RuBa3N3 in P63/m, No. 176
functional: DFT-r2SCAN
D(E) averaged from about 0.4 eV below to about 0.4 eV above E_F: 0.721 states/eV per atom

SnGa2Au5La in P4/mmm, No. 123, neutral Au-site vacancy (VAu) (8-fold site), 36-atom cell
functional: DFT (LDA)
D(E) averaged from about 0.4 eV below to about 0.4 eV above E_F: 0.407 states/eV per atom

Sr6Ga9Al13Zn2 in P1, close pair
functional: DFT-HSE06
D(E) averaged from about 0.4 eV below to about 0.4 eV above E_F: 0.203 states/eV per atom

Ga5N2P2Sb in Cm, No. 8, neutral P-site vacancy (VP) (site 2 of 2), 30-atom cell
functional: DFT-HSE06
D(E) averaged from about 0.4 eV below to about 0.4 eV above E_F: 0.127 states/eV per atom

Zr4O in R-3, No. 148, C substitutional on O (CO) (site 1 of 2), 1 in 6
functional: DFT-PBEsol
D(E) averaged from about 0.4 eV below to about 0.4 eV above E_F: 0.723 states/eV per atom

NiCoY2B2N2 in P-4m2, No. 115, Cd substitutional on Co (CdCo), 1 in 4
functional: OFR2
D(E) averaged from about 0.4 eV below to about 0.4 eV above E_F: 0.365 states/eV per atom

Mo3B2 in P4/mbm, No. 127
functional: DFT (LDA)
D(E) averaged from about 0.4 eV below to about 0.4 eV above E_F: 0.508 states/eV per atom

WPd7 in I4/mmm, Cu substituting for Pd (next to 8 Pd and 4 W), 3.57% Cu
functional: DFT-HSE06
D(E) averaged from about 0.4 eV below to about 0.4 eV above E_F: 0.561 states/eV per atom

ThSi2-type YSi2 in I41/amd, Ag substituting for Si, 12.5% Ag
functional: HSEsol
D(E) averaged from about 0.4 eV below to about 0.4 eV above E_F: 0.269 states/eV per atom

GaAgTe2 in R3m, No. 160, neutral Te on the Ga site (TeGa), 28-atom cell
functional: DFT-HSE06
remark: doubtful: the average over energy may be far from the value at the Fermi level itself, and can even change the other way
D(E) averaged from about 0.4 eV below to about 0.4 eV above E_F: 0.182 states/eV per atom

In2PdY6 in P-62m, No. 189
functional: DFT-HSE06
D(E) averaged from about 0.4 eV below to about 0.4 eV above E_F: 1.021 states/eV per atom

HfSc2N2 in R-3m, No. 166, neutral Sc-site vacancy (VSc), 35-atom cell
functional: DFT-PBEsol
D(E) averaged from about 0.4 eV below to about 0.4 eV above E_F: 0.519 states/eV per atom

ZnPd5 in P-62m, No. 189, neutral Zn-site vacancy (VZn), 36-atom cell
functional: DFT-r2SCAN
D(E) averaged from about 0.4 eV below to about 0.4 eV above E_F: 1.326 states/eV per atom

SrRu2Ge2 in I4/mmm, Al substituting for Ge, 1 in 10
functional: r2SCAN+rVV10
D(E) averaged from about 0.4 eV below to about 0.4 eV above E_F: 0.473 states/eV per atom

W3TaS2Se6 in Pmm2, No. 25
functional: optB88-vdW
D(E) averaged from about 0.4 eV below to about 0.4 eV above E_F: 0.323 states/eV per atom

Sn2AgPdBa in Cmme, No. 67
functional: DFT-PBEsol
D(E) averaged from about 0.4 eV below to about 0.4 eV above E_F: 0.502 states/eV per atom

InPdTiZr in P4mm, No. 99, neutral Zr on the In site (ZrIn), 32-atom cell
functional: DFT (LDA)
D(E) averaged from about 0.4 eV below to about 0.4 eV above E_F: 1.095 states/eV per atom

TaSi2 in P3212, No. 153, Fe substitutional on Ta (FeTa), 1 in 9
functional: r2SCAN+rVV10
D(E) averaged from about 0.4 eV below to about 0.4 eV above E_F: 0.288 states/eV per atom

Y8Si3Te3Se in R-3m, No. 166, neutral Se self-interstitial (Se_i), 30-atom cell
functional: rev-vdW-DF2
D(E) averaged from about 0.4 eV below to about 0.4 eV above E_F: 0.336 states/eV per atom

Sr3TiFe2O9 in P-3m1, Ru substituting for Fe, 1 in 6
functional: DFT-PBEsol
D(E) averaged from about 0.4 eV below to about 0.4 eV above E_F: 0.301 states/eV per atom
near-E_F spin polarization: -4.61 %
net spin magnetization integrated over the cell: 18.37 Bohr magnetons
max. atomic spin moment m_s: 2.833 Bohr magnetons

VNiP in P-62m
functional: DFT-HSE06
D(E) averaged from about 0.4 eV below to about 0.4 eV above E_F: 0.407 states/eV per atom

CuPd14Ta in P4/mmm, No. 123
functional: DFT-PBEsol
D(E) averaged from about 0.4 eV below to about 0.4 eV above E_F: 1.042 states/eV per atom

NiMgSi in P4/nmm, No. 129, neutral Mg self-interstitial (Mg_i), 48-atom cell
functional: DFT-HSE06
remark: doubtful: a label or description may not fit the structure that was computed
D(E) averaged from about 0.4 eV below to about 0.4 eV above E_F: 0.358 states/eV per atom

Ti2As in P31m, No. 157, Nb substitutional on Ti (NbTi) (12-fold site), 1 in 18
functional: OFR2
D(E) averaged from about 0.4 eV below to about 0.4 eV above E_F: 0.925 states/eV per atom